hydroxylated m-HfO$_2$(-111) (2.3 terminal OH/nm², 2.3 bridging OH/nm²), MoF6 adsorbed, 1.31 nm² surface unit cell; transition-state theory on r2SCAN+rVV10 (remark: not checked against measurements; includes a rearrangement of the surface; the adsorbed molecule has a nearly broken bond; the reference surface relaxed to a lower form); Arrhenius E$_{des}$ for intact molecular desorption at 250 °C 2.64 eV; log10(A$_{des}$ / s⁻¹) for molecular desorption at 250 °C 18.8; log10 of the rate constant for non-dissociative desorption in s⁻¹ at 150 °C -12.7; log10 of the rate constant for non-dissociative desorption in s⁻¹ at 250 °C -6.6; log10 of the rate constant for non-dissociative desorption in s⁻¹ at 350 °C -2.6; log10 of the rate constant for non-dissociative desorption in s⁻¹ at 450 °C 0.3
α-cristobalite SiO$_2$(101) slab with 4.9 Si-H terminations per nm² of surface, reaction Si-H* + Ru(PhEt)(Et-chd) → Si-Ru(Et-chd)(PhEt·H)* (Ru(PhEt)(Et-chd) = (1-ethyl-1,4-cyclohexadiene)(ethylbenzene)ruthenium), 1.63 nm² surface unit cell; r2SCAN+rVV10 (remark: not checked against measurements; the path runs on past a lower product); reaction energy to the adsorbed products relative to the separated reactants (annealed surface) 0.51 eV
clean Cu(111) surface, reaction SiH2(NEt2)2 → C8H21N2Si* + H* (by C-H scission; SiH2(NEt2)2 = bis(diethylamino)silane) at a full inhibitor layer of butanethiol (bound by BuSH → C4H9S* + ½ H2; 6.1 per nm²), less one molecule per cell,, 1.48 nm² slab cell, gas phase at 10 Pa; transition-state theory on r2SCAN+rVV10 (remark: not checked against measurements; an unconfirmed saddle; assumes that the H is carried off; with estimated vibrations); log10(net TOF / s⁻¹) at 150 °C, without competing reactions -20.1; log10(net TOF / s⁻¹) at 250 °C, without competing reactions -16.8; log10(net TOF / s⁻¹) at 350 °C, without competing reactions -14.5
a-Al$_2$O$_3$ with a surface OH coverage of 7.2 per nm², reaction [C6H5O3P]H* + MoCl5 → [C6H5O3P]MoCl4* + HCl at a full inhibitor layer of phenylphosphonic acid (bound by PhPO3H2 + OH* → PC6H6O3* + H2O; 3.6 per nm²), less one molecule per cell,, 1.11 nm² surface unit cell; rev-vdW-DF2//r2SCAN+rVV10 (remark: not checked against measurements; an unconfirmed saddle; one patch of a glass that a learned potential made; the reference layer relaxed to a lower form; the slab has a lower form); E$_{TS}$ relative to the separated reactants 1.05 eV; barrier height measured from the adsorbed state 1.91 eV
TiN (100), bare, bis(1-dimethylamino-2-propoxo)copper adsorbed on a full inhibitor layer of aniline (bound by aniline → C6H6N* + ½ H2; 4.5 per nm²), 1.78 nm² slab cell, gas phase at 10 Pa; transition-state theory on rev-vdW-DF2//r2SCAN+rVV10 (remark: not checked against measurements; its electronic state is in doubt; with estimated vibrations); common logarithm of the fraction of sites occupied by the intact molecule at equilibrium at 250 °C, disregarding reactions -10.0
amorphous MoO$_3$ surface bearing 4.1 OH groups per square nanometer, a model of the native oxide on Mo metal, H2O adsorbed on a full inhibitor layer of acetic acid (bound by AcOH + OH* → C2H3O2* + H2O; 4.1 per nm²), 1.46 nm² surface unit cell; transition-state theory on r2SCAN+rVV10 (remark: this method missed its lab check on layers' densities and losses; one patch of a glass that a learned potential made); Arrhenius E$_{des}$ for intact molecular desorption at 250 °C 0.34 eV; log10(A$_{des}$ / s⁻¹) for molecular desorption at 250 °C 15.0; log10 of the rate constant for non-dissociative desorption in s⁻¹ at 150 °C 10.9; log10 of the rate constant for non-dissociative desorption in s⁻¹ at 250 °C 11.7; log10 of the rate constant for non-dissociative desorption in s⁻¹ at 350 °C 12.2; log10 of the rate constant for non-dissociative desorption in s⁻¹ at 450 °C 12.6
clean Ru(10-10) surface, reaction MoO2Cl2 → MoOCl2* + O* at a full inhibitor layer of aniline (bound by aniline → C6H6N* + ½ H2; 3.3 per nm²), 0.92 nm² surface unit cell; r2SCAN+rVV10 (remark: an unconfirmed saddle; r2SCAN+rVV10's magnetism here may be an artefact; the inhibitors move aside, over an unknown barrier); interatomic distance between the reacting molybdenum and oxygen atoms at the transition state 2.69 Å; interatomic distance between the reacting molybdenum and ruthenium atoms at the transition state 2.55 Å; interatomic distance between the reacting oxygen and ruthenium atoms at the transition state 2.03 Å
bare β-Mo2N(001), reaction Hf(NMe2)4 → C8H23HfN4* + H* (by C-H scission, on the surface's metal atoms; Hf(NMe2)4 = tetrakis(dimethylamido)hafnium), 1.44 nm² surface unit cell; RPBE//r2SCAN+rVV10 (remark: r2SCAN+rVV10 missed its lab check on barriers; its electronic state is in doubt; r2SCAN+rVV10's magnetism here may be an artefact; the slab has a lower form); barrier height measured from the adsorbed state 0.69 eV; E$_{TS}$ relative to the separated reactants 0.68 eV